Computed values

clean (110) facet of W, (tert-butyl)(dimethylamino)dimethylsilane adsorbed, in-plane cell area 1.13 nm²
functional: r2SCAN+rVV10
E<sub>ads</sub> of the molecule (negative = bound): -1.25 eV

bare (100) face of TiN, reaction [C4H9S]* + TiBr4 → Br* + [C4H9S]TiBr3 at a full inhibitor layer of butanethiol (bound by BuSH → C4H9S* + ½ H2; 5.6 per nm²), less one molecule per cell,, surface cell area 1.78 nm², p = 10 Pa
functional: transition-state theory on r2SCAN+rVV10
remark: not checked against measurements; from a constrained structure, not a true saddle; in the adsorbed product the ligand only bridges to the surface; other bonds change too; the reference layer relaxed to a lower form; with estimated vibrations
log10 of the net rate per site in s⁻¹ at 250 °C, ignoring competing reactions: -14.8
log10 of the net rate per site in s⁻¹ at 400 °C, ignoring competing reactions: -11.8
log10 of the net rate per site in s⁻¹ at 550 °C, ignoring competing reactions: -9.8

OH-terminated amorphous HfO<sub>2</sub> (6.7 OH nm⁻²), SiCl4 adsorbed, in-plane cell area 1.19 nm²
functional: ωB97M-V//r2SCAN+rVV10
remark: not checked against measurements; one patch of a glass that a learned potential made
E<sub>ads</sub> of the molecule (negative = bound): -1.53 eV

clean (111) facet of Cu, bis(2,4-dimethylpentadienyl)ruthenium adsorbed on a full inhibitor layer of aniline (bound by aniline → C6H6N* + ½ H2; 5.4 per nm²), less one molecule per cell,, in-plane cell area 1.48 nm²
functional: rev-vdW-DF2//r2SCAN+rVV10
remark: not checked against measurements
E<sub>ads</sub> of the molecule (negative = bound): -0.52 eV

dehydrated a-SiO<sub>2</sub> (1.4 free OH nm⁻², strained and exposed Si), reaction [C2H6N]* + Ru(tmm)(CO)3 → [C2H6N]Ru(tmm)(CO)2* + CO (Ru(tmm)(CO)3 = tricarbonyl(trimethylenemethane)ruthenium) at a full inhibitor layer of (dimethylamino)trimethylsilane (bound by SiMe3(NMe2) → SiC3H9* + C2H6N*; 0.7 per nm²), surface cell area 1.45 nm², p = 10 Pa
functional: transition-state theory on r2SCAN+rVV10
remark: not checked against measurements; an unconfirmed saddle; one patch of a glass that a learned potential made; the slab has a lower form; with estimated vibrations
log10 of the net rate per site in s⁻¹ at 150 °C, ignoring competing reactions: -19.9
log10 of the net rate per site in s⁻¹ at 250 °C, ignoring competing reactions: -16.3
log10 of the net rate per site in s⁻¹ at 350 °C, ignoring competing reactions: -13.8

clean (110) facet of Mo, MoF6 adsorbed on a full inhibitor layer of acetic acid (bound by AcOH → C2H3O* + O* + ½ H2; 3.9 per nm²), surface cell area 1.54 nm², p = 10 Pa
functional: transition-state theory on rev-vdW-DF2//r2SCAN+rVV10
remark: not checked against measurements; the adsorbed precursor is ionized, so this holds only at about one per cell; with estimated vibrations
log10(θ) at adsorption-desorption equilibrium for the intact molecule, 400 °C, reactions ignored: -5.1

clean (0001) facet of Ru, reaction [C3H4F3S]* + Hf(NMe2)4 → NMe2* + [C3H4F3S]Hf(NMe2)3 (Hf(NMe2)4 = tetrakis(dimethylamido)hafnium) at a full inhibitor layer of CF3C2H4SH (bound by CF3C2H4SH → C3H4SF3* + ½ H2; 5.7 per nm²), in-plane cell area 1.57 nm²
functional: optB88-vdW//r2SCAN+rVV10
remark: not checked against measurements; a surface atom is drawn up, over an unknown barrier; an inhibitor lifts off the surface, over an unknown barrier; from a constrained structure, not a true saddle
ΔE<sub>TS</sub> (vs. separated reactants): 7.21 eV
activation barrier from the adsorbed state: 7.94 eV

amorphous Si3N4 with 4.3 NH2 and 4.3 NH per nm², reaction N-H* + Ru(tmm)(CO)3 → N-Ru(CO)3(tmm·H)* (Ru(tmm)(CO)3 = tricarbonyl(trimethylenemethane)ruthenium) at a full inhibitor layer of 1,2-ethanedithiol (bound by ethanedithiol + NH2* → C2H5S2* + NH3; 3.4 per nm²), 1.16 nm² cell
functional: r2SCAN+rVV10
remark: not checked against measurements; its edge-sharing tetrahedra may be unusually reactive; one patch of a glass that a learned potential made; the reference layer relaxed to a lower form; the slab has a lower form
energy of the adsorbed products relative to the separated reactants: 1.35 eV